With MACE-MPA-0 (machine-learned potential), we obtain for VMo (P4/nmm, tetragonal) a cell volume per atom of 14.7 A^3/atom.

Calculations on NaHF2 (Pnnm, orthorhombic) with BLYP yield a calculated band-gap energy of 7.18 eV.

Calculations on Se substituting for P (next to 1 Al and 3 Ga) in Ga6AlP2As5 (Cm) (1 in 6) with hybrid DFT (HSE06) (remark: doubtful: it includes the strain energy of another functional's geometry) yield a substitution energy of 0.99 eV.

Calculations on Hf2WCr3 (R-3m, rhombohedral) with DFT (r2SCAN) yield a cell length a of 5.067 Å and a c of 12.58 Å.

With mTASK, we obtain for FeAlGe (P4/nmm, tetragonal) an average DOS within approximately ±0.2 eV of the Fermi level of 0.485 states/eV per atom.

Calculations on a substitutional phosphorus impurity at the silicon site (next to 4 Sn) in ordered Si0.5Sn0.5 (P-3m1, trigonal) (doped with 6.25% phosphorus) with DFT (r2SCAN) yield a calculated gap between the highest occupied and lowest unoccupied levels of 0.000 eV.

Calculations on a substitutional indium impurity at the germanium site in Heusler MnCo2Ge (1-in-8 replacement) with DFT (r2SCAN) yield an average DOS within approximately ±0.4 eV of the Fermi level of 0.439 states/eV per atom, a spin polarization P close to the Fermi level of 43.26 %, a net μ_spin per cell of 39.49 Bohr magnetons and a max. atomic spin moment ms of 3.289 Bohr magnetons.

Calculations on ordered Mn2Ga0.5Al0.5 (100) (Cmmm, orthorhombic) (7.8 Å thick) with DFT-PBEsol (remark: doubtful) yield a surface energy of 2.28 J/m^2.

Calculations on Ta substituting for Zr (next to 2 Ni and 10 Si) in Zr2NiSi3 (Fmmm) (1 in 8) with optB86b-vdW yield an average DOS within approximately ±0.4 eV of the Fermi level of 0.300 states/eV per atom.

Calculations on HfNbSn (I4/mmm) with r2SCAN-L (remark: doubtful: it includes the strain energy of another functional's geometry) yield an E_f of -0.28 eV atom⁻¹.

With PBEsol+D3, we obtain for a neutral strontium-site vacancy in SrMg2N2 (P4mm, tetragonal) (pure-element reservoirs, 30-atom supercell) (remark: doubtful: it includes the strain energy of another functional's geometry) a formation energy of 4.74 eV.

Calculations on a neutral N interstitial in SrPd12 (Immm) (26-atom cell, Pd-rich) with hybrid DFT (HSE06) (remark: doubtful: it includes the strain energy of another functional's geometry) yield a formation energy of 1.34 eV.

With PET-OMAD-S (machine-learned potential), we obtain for a substitutional silicon impurity at the aluminum site (site 2 of 3) in In2GaAl3As6 (P1, triclinic) (1-in-12 replacement) a substitution energy of 0.91 eV.

With DFT (r2SCAN), we obtain for a substitutional arsenic impurity at the tellurium site (site 1 of 4) in Cd7Se3Te4 (R3m, rhombohedral) (1-in-12 replacement) a cell length a of 4.482 Å, a c of 77.36 Å, an average distance from the dopant site to its 4 nearest neighbors of 2.591 Å and a ΔV/V (per-atom volumes) of -1.170 %.

With hybrid DFT (HSE06), we obtain for the (100) surface of Ir2CoNi (I-4m2) (3.6 Å film) (remark: doubtful: the run may have ended in a false, metastable or unconverged electronic or spin state) a net magnetization of 0.85 μB per atom.

Calculations on BaSrRu2Te2O12 (C2, monoclinic) with PBEsol+DMFT yield a calculated band-gap energy of 0.36 eV.

With MACE-MPA-0+D3(BJ) (machine-learned potential), we obtain for the neutral hydrogen interstitial in TiTa3O6 (R-3, rhombohedral) (pure-element reservoirs, 40-atom supercell) a formation energy of -0.83 eV.

Calculations on Ni15Sn4Sb (P4/mmm) with MS0 (remark: doubtful: it includes the strain energy of another functional's geometry) yield an E_f of -0.17 eV atom⁻¹.

Calculations on Nb3B2 (P4/mbm, tetragonal) with AM05 yield an average DOS within approximately ±0.4 eV of the Fermi level of 0.313 states/eV per atom.

Calculations on the neutral copper interstitial in CsAgO (I4/mmm, tetragonal) (36-atom supercell) with r2SCAN+rVV10 yield a calculated widest band gap in the vicinity of the Fermi level of 0.560 eV and a calculated gap between the highest occupied and lowest unoccupied levels of 0.560 eV.

With DFT (r2SCAN), we obtain for a substitutional cobalt impurity at the ruthenium site (site 4 of 7) in Ru7Ir5 (P3m1, trigonal) (doped with 14.3% cobalt) an average DOS within approximately ±0.4 eV of the Fermi level of 0.903 states/eV per atom, a spin polarization P close to the Fermi level of 1.56 %, a net μ_spin per cell of 1.718 Bohr magnetons and a max. atomic spin moment ms of 1.813 Bohr magnetons.

Calculations on the (10-10) surface of SnAs (P63/mmc) (10.3 Å film) with hybrid DFT (HSE06) (remark: doubtful: it includes the strain energy of another functional's geometry) yield a surface energy of 0.53 J/m^2.

Calculations on Sc2W2C3 (001) (C2/m, monoclinic) (10.3 Å thick) with vdW-DF3-opt1 (remark: doubtful: it includes the strain energy of another functional's geometry) yield a surface energy of 2.45 J/m^2.

With OFR2, we obtain for Ta3Mo3C5N (P2) (remark: doubtful: it includes the strain energy of another functional's geometry) an E_mix (ref. TaMoN2 and TaMoC2, both Pmm2) of -44.37 meV atom⁻¹.